Simulation summary

r²SCAN+rVV10 gives P-AuBr a theoretical minimum direct band gap of 1.80 eV.